PBEsol gives Sb diffusion along the (10-11)[1-210] symmetric tilt grain boundary in hcp Ru (remark: the same calculation in r2SCAN missed its lab check) a Sb_Ru–V_Ru pair migration barrier along [1-210] of 2.22 eV and a Sb_Ru–V_Ru pair migration barrier along [10-1-2] of 2.96 eV.